Calculated properties

Formula, Symmetry, Functional, Wavelength of the reflectance dip [nm], R at the reflectance dip [%]
Al4Ni13Y6, No. 229, r2SCAN, 390, 48
Ni2CaAs2, No. 139, r2SCAN, 430, 29
Pt6Ca2GeP, No. 59, r2SCAN, 620, 49
PdMg2Si, No. 194, r2SCAN, 410, 47